DFT results

We ran r²SCAN+rVV10 on CsNaZrCl6 [P-31c, trigonal] and found that its hole mass (in the ab plane) is 24 m_e and its hole mass (along c) is 26 m_e.

When AuS2Br [C2221, orthorhombic] is calculated with r²SCAN+rVV10, the hole mass (along c) is 0.59 m_e, the hole mass (along a) is 11 m_e and the hole mass (along b) is 12 m_e.

We ran r2SCAN meta-GGA on GdNpO5 [C2/c, monoclinic] and found that its hole mass (along c) is 1.0 m_e, its hole mass (along b) is 1.1 m_e and its hole mass (normal to the bc plane) is 16 m_e.

We ran r²SCAN+rVV10 on CsNaCdS2 [I-4m2] and found that its hole mass (in the ab plane) is 3.6 m_e and its hole mass (along c) is 0.66 m_e.

We ran r²SCAN+rVV10 on ordered K0.5Na2.5P [Immm, orthorhombic] and found that its hole mass (along a) is 0.41 m_e, its hole mass (along b) is 2.9 m_e and its hole mass (along c) is 44 m_e.

We ran r2SCAN meta-GGA on PbPuRuO6 [P-31c, trigonal] and found that its hole mass (in the ab plane) is 5.0 m_e and its hole mass (along c) is 3.0 m_e.

When C9H13N3O4 [P-1] is calculated with r²SCAN+rVV10, the hole mass (at 5° from a) is 3.2 m_e, the hole mass (at 6° from [01−1]) is 14 m_e and the hole mass (at 16° from [1−1−1]) is 50 m_e.

We ran r2SCAN meta-GGA on CaMgCdF6 [P42nm, tetragonal] and found that its hole mass (in the ab plane) is 2.0 m_e and its hole mass (along c) is 48 m_e.

We ran r²SCAN+U+rVV10 on CrOF [Pmmn] and found that its hole mass (along b) is 0.64 m_e and its hole mass (along a) is 2.9 m_e.

We ran r²SCAN+rVV10 on ordered BaSe0.5S0.5 [R3m, rhombohedral] and found that its hole mass (in the ab plane) is 1.6 m_e and its hole mass (along c) is 0.36 m_e.

We ran r²SCAN+rVV10 on Cu2TiS3 [P21/m, monoclinic] and found that its hole mass (along b) is 0.46 m_e, its hole mass (at 6° from [101]) is 17 m_e and its hole mass (at 24° from a) is 36 m_e.

We ran r²SCAN+U on BaCoTaO5 [C2/c] and found that its hole mass (at 9° from the normal to the bc plane) is 2.0 m_e, its hole mass (at 9° from c) is 12 m_e and its hole mass (along b) is 16 m_e.

We ran r²SCAN+U on Ti4BCl6 [P-421m, tetragonal] and found that its hole mass (in the ab plane) is 38 m_e and its hole mass (along c) is 1.4 m_e.

We ran r²SCAN+rVV10 on Tl2TbDySe4 [P2/m, monoclinic] and found that its hole mass (normal to the ab plane) is 0.16 m_e, its hole mass (along b) is 0.44 m_e and its hole mass (along a) is 0.44 m_e.

When Ra2AgF8 [Immm, orthorhombic] is calculated with r2SCAN meta-GGA, the hole mass (along a) is 1.3 m_e.

We ran r²SCAN+U on MgFeCrO4 [P4122, tetragonal] and found that its hole mass (in the ab plane) is 2.4 m_e and its hole mass (along c) is 14 m_e.

When LaZn3As3 [P63/mmc] is calculated with r2SCAN meta-GGA, the hole mass (in the ab plane) is 0.39 m_e and the hole mass (along c) is 0.97 m_e.

When BaSnOTe [Pnma, orthorhombic] is calculated with r²SCAN+rVV10, the hole mass (along b) is 0.25 m_e, the hole mass (along a) is 0.80 m_e and the hole mass (along c) is 8.9 m_e.

When K2PbUTe4 [P2/m] is calculated with r²SCAN+rVV10, the hole mass (along b) is 0.44 m_e and the hole mass (along [101]) is 43 m_e.

When GeHTe [P-1, triclinic] is calculated with r²SCAN+rVV10, the hole mass (at 3° from a) is 0.13 m_e, the hole mass (at 3° from b) is 0.64 m_e and the hole mass (at 2° from the normal to the ab plane) is 21 m_e.

When Ba3Cu3Sc4O12 [I4/mcm, tetragonal] is calculated with r2SCAN meta-GGA, the hole mass (in the ab plane) is 3.7 m_e and the hole mass (along c) is 3.7 m_e.

We ran r2SCAN meta-GGA on Ca2HfS4 [Pbam, orthorhombic] and found that its hole mass (along b) is 0.78 m_e, its hole mass (along c) is 0.85 m_e and its hole mass (along a) is 1.8 m_e.

We ran r²SCAN+rVV10 on CsYZnSe3 [Cmcm, orthorhombic] and found that its hole mass (along a) is 0.27 m_e, its hole mass (along c) is 2.1 m_e and its hole mass (along b) is 4.3 m_e.

We ran r²SCAN+rVV10 on C32H24Br4N8O10Zn [P-1, triclinic] and found that its hole mass (at 7° from a) is 1.6 m_e and its hole mass (at 18° from [10−1]) is 5.0 m_e.